Er2Fe17H (R-3m)
functional: DFT (r2SCAN)
atomic volume: 13.0 A^3/atom

Hf2B (Pnma)
functional: DFT (r2SCAN)
E_f: -0.51 eV per atom

Zr3NbFe8(111) surface (P-4m2)
functional: r2SCAN+rVV10
surface formation energy: 2.86 J/m2

K2Si2O5·3H2O (R32)
functional: r2SCAN+rVV10
magnetization M: 0.00 μ_B/atom

ordered Fe3Ge0.5Si0.5 (P4/mmm)
functional: DFT (r2SCAN)
E_f: -0.11 eV per atom

ordered Hg0.5Cd0.5Se(100) surface (I-42d)
functional: r2SCAN+rVV10
surface formation energy: 0.40 J/m2

Al2BiSb (R-3m)
functional: r2SCAN+rVV10
atomic volume: 24.5 A^3/atom

SrFe8In4V2O24 (P-3m1)
functional: r2SCAN+U
modulus of rigidity: 60 GPa
Young's modulus: 159 GPa